First-principles data

(001)-oriented silicon with a chemisorbed hydrogen adlayer (2×1 reconstruction), reaction GeH3(g) + H* → GeH4(g) (abstraction by a radical) at a surface Ge atom next to Ge, 2.36 nm² cell / HSE06-D3(BJ)//r²SCAN+rVV10 (remark: not checked against measurements) / reaction energy (from the separated reactants to the separated products) -0.55 eV / reaction energy (from the separated reactants to the adsorbed products, before desorption) -0.86 eV / desorption energy of the gaseous product 0.31 eV
uncovered Ir(111) surface, etch step CH3Cl(g) → CH3 (on 1 Ir) + Cl (on 3 Ir) (CH3Cl breaking its C-Cl bond), 1.02 nm² cell / transition-state theory on rev-vdW-DF2//r²SCAN+rVV10 (remark: not checked against measurements; a lower path may exist) / log10 of the rate of crossing the barrier in s⁻¹ (from the gas at 1 Torr, per free site, 25 °C) -8.8 / log10 of the rate of crossing the barrier in s⁻¹ (from the gas at 1 Torr, per free site, 250 °C) -3.9 / log10 of the rate of crossing the barrier in s⁻¹ (from the gas at 1 Torr, per free site, 600 °C) -1.0 / log10 of the rate constant of crossing the barrier in s⁻¹ (from the adsorbed state, 25 °C) -6.0 / log10 of the rate constant of crossing the barrier in s⁻¹ (from the adsorbed state, 250 °C) 2.3 / log10 of the rate constant of crossing the barrier in s⁻¹ (from the adsorbed state, 600 °C) 6.7
Ti-doped antipolar orthorhombic Pbca ZrO₂ with 12.5% of the cation sites occupied by Ti, clamped to the polar phase's (001) plane at +2% biaxial strain, in its own lowest orientation, one quasi-random Zr28Ti4O64 cell / LDA (remark: not checked against measurements) / shortest edge of the pseudocubic cell 4.862 Å / middle edge of the pseudocubic cell 5.071 Å / longest edge of the pseudocubic cell 5.289 Å
SiH₃N(CH₃)₂* → SiH₂N(CH₃)₂* + H* on Cl-precovered, Si-terminated TaSi₂(10-12) (7.9 Cl/nm²), 1.53 nm² cell / harmonic transition-state theory on rev-vdW-DF2 (remark: this method missed its lab check on clean surfaces' barriers; the surface itself rearranges; the layer rearranges into a higher form than its reference, and a lower one may exist; an adsorbed state may be short-lived; it may split as it lands; the layer has a lower arrangement that the search missed; may include a further rebuilding of the surface; may be too fast, as any rise to the separated fragments isn't counted) / log10 of the forward rate constant in s⁻¹ (200 °C) 12.6 / log10 of the forward rate constant in s⁻¹ (300 °C) 12.7 / log10 of the forward rate constant in s⁻¹ (400 °C) 12.9
amorphous 2:1:3 indium-gallium-zinc oxide, O vacancy with one H 2.1 Å away (charge 0; as H on metal; the missing O was bonded to 2 In, 1 Ga and 1 Zn; the metals nearest to the vacant site are In at 1.7 Å, In at 1.8 Å, Ga at 2.5 Å, Zn at 2.6 Å and Zn at 3.2 Å) / LAK on r²SCAN geometries (remark: not checked against measurements; a learned potential made the glass; this form is never the stable one in HSE06) / standard deviation of the whole ESR pattern from In, Ga and H hyperfine splittings 264.9 mT / standard deviation of the whole ESR pattern from In, Ga and H hyperfine splittings (without the nucleus that adds most) 142.6 mT / participation ratio of the spin (as a share of a cell of about 160 atoms) 0.057
Si-Si scission by OH⁻(aq) (Si model cluster: Si(SiH₃)F₂-SiH₃), 4 further explicit waters, etchant at 1 mol/L, associative path / B3LYP-D4/C-PCM (remark: this method missed its lab check) / Gibbs energy rise at 25 °C (between the two points that set ωB97M-V's barrier) 54.8 kJ/mol
c-Si, Au(Si)–Ga(Si) pair, charge +1, spin 1/2, about Cs symmetry, nucleus: Si with 3 Si at 2.34 to 2.37 Å and 1 Ga at 2.39 Å, 6.12 Å from the atom with the most spin / DD-PBE0 on HSE06 geometries / net spin on the atom (in its Voronoi cell) 0.033 electrons
monoclinic O₂Zr (P2₁/c, no. 14), Ca(Zr)–Ti(Zr) pair, charge -1, spin 1/2, about C1 symmetry, nucleus: Ti with 6 O at 1.84 to 2.15 Å, part of the defect, 2.83 Å from the atom with the most spin / PBEsol on HSE06 geometries (remark: not checked against measurements; this charge is never the stable one) / quadrupole coupling eQVzz/h of ⁴⁷Ti -18.4 MHz